DFT results

compound & system & method & remark & χ (bulk CBM, two-surface average) [eV] \\
\hline
a free-standing (111) film of 2 cation layers cut from monoclinic (P21/c) HfO2 & bare & HSE06 on r²SCAN+rVV10 geometries & not checked against measurements; the k-mesh can miss a band edge & 2.40 \\
a free-standing (001) film of 6 cation layers cut from tetragonal (P42/nmc) Hf0.5Zr0.5O2 & indexed on a 3.6 × 3.6 × 5.2 Å cell, Hf and Zr in alternate planes, bare & one-shot HSE06 on r²SCAN+rVV10 orbitals and geometries & not checked against measurements; the k-mesh can miss a band edge & 2.89 \\
freestanding (010)-oriented monoclinic ZrO2 (P21/c) thin film with a thickness of 6 cation layers & bare slab subjected to a biaxial strain of +3% & one-shot HSE06 on r²SCAN+rVV10 orbitals and geometries & not checked against measurements; the k-mesh can miss a band edge & 3.28 \\